Simulation summary

clean (111) surface of platinum, surface Pt atom (bonded to 9 Pt, and to Cl of the adsorbate; level with the adsorbate-free surface's top heavy atom; one of 6 alike) beside the adsorbed product of the step SiH2Cl* → SiH2* + Cl* (earlier: SiH2Cl2 dissociates at its bond to Cl), surface coverage 0.94 nm⁻² | r2SCAN+rVV10 (remark: the program warned about the relaxation's electronic state; the product may have lower forms) | shortest Pt–Pt bond length: 2.69 Å | largest bond length d(Pt–Pt): 3.02 Å | Pt–Cl(ads) bond length: 2.48 Å